First-principles data

DFT-HSE06 gives a (11-20)-oriented surface of HgZnTe2 (space group R3m, no. 160) (8.9 Å slab) a theoretical electronic band gap of 1.8 eV.
DFT-PBEsol gives a (010)-oriented surface of RuVO4 (space group P2_1/c, no. 14) (9.5 Å slab) a theoretical electronic band gap of 0.0 eV.
DFT-PBE predicts that YInAl2O6 (space group Imm2, no. 44) has a theoretical electronic band gap of 2.3 eV.
DFT-PBE gives the (10-11) surface of Mn4Cu (space group R-3m) (8.5 Å film) (remark: doubtful) a theoretical electronic band gap of 0.0 eV.
DFT-r2SCAN gives NbVO5 (space group Cm, no. 8) a theoretical electronic band gap of 2.1 eV.
PBE0@PBE gives a (110)-oriented surface of carbon (space group Fd-3m, no. 227) (H-capped slab of thickness 5.1 Å) a theoretical electronic band gap of 3.9 eV. As measured, bulk C (diamond, Fd-3m) has a band gap of 5.4 eV (0 K).
HSE06@PBE predicts that a (110)-oriented surface of aluminium nitride (space group F-43m, no. 216) (18.5 Å slab) has a theoretical electronic band gap of 4.2 eV. In experiments on bulk AlN (zincblende, F-43m), the band gap is 5.34 eV.
DFT-HSE06 gives a (110)-oriented surface of BaSrSi4 (space group C222_1, no. 20) (20.0 Å slab) a theoretical electronic band gap of 0.3 eV.
DFT-HSE06 predicts that the (110) surface of zinc-blende TiC (space group F-43m) (11.6 Å film) has a theoretical electronic band gap of 0.8 eV.
PBE+D3(BJ) predicts that an ultrathin sheet of InGaSe2 (space group R3m, no. 160) (3 monolayers) has a theoretical electronic band gap of 0.7 eV.
rSCAN gives CsInTe3 (space group P21/c) a theoretical electronic band gap of 1.3 eV.
HSE06@PBE predicts that the (010) surface of Mg3Se2S (space group Cmc21) (3.6 Å film) has a theoretical electronic band gap of 4.2 eV.
SCAN gives PbSnO2 (space group Imma, no. 74) a theoretical electronic band gap of 0.7 eV.
HSE06@PBE predicts that a (11-20)-oriented surface of SnGe2Se2Te (space group P3m1, no. 156) (4.2 Å slab) has a theoretical electronic band gap of 1.5 eV.
GW (G0W0 from PBE) predicts that ScAlInGaO6 (space group R3, no. 146) has a theoretical electronic band gap of 4.8 eV.
HSE06@PBE predicts that the (110) surface of zinc-blende BP (space group F-43m) (9.6 Å film) has a theoretical electronic band gap of 1.2 eV. When bulk BP (F-43m) is measured, the band gap is 2.0 eV (298 K).
DFT-PBE predicts that CrCS (space group Pmn2_1, no. 31) has a theoretical electronic band gap of 0.0 eV.
DFT-HSE06 gives Mg4SnSi3N8 (space group R3m) a theoretical electronic band gap of 2.0 eV.
DFT-PBEsol predicts that GdLaO3 (space group P3m1, no. 156) has a theoretical electronic band gap of 3.3 eV.
WC gives a (001)-oriented surface of rutile molybdenum(IV) oxide (6.7 Å slab) a theoretical electronic band gap of 0.0 eV.
r2SCAN+rVV10 predicts that La5Sn3Cl (space group P6_3/mcm, no. 193) has a theoretical electronic band gap of 0.0 eV.
PBE+D3(BJ) gives In6Ga6Te2SSe9 (space group P31m, no. 157) a theoretical electronic band gap of 0.4 eV.
HSE06@PBE predicts that a (11-20)-oriented surface of K2PtC2 (space group P-3m1, no. 164) (12.7 Å slab) has a theoretical electronic band gap of 1.1 eV.
DFT-PBEsol gives BaTeS2 (space group P-42_1m, no. 113) a theoretical electronic band gap of 1.3 eV.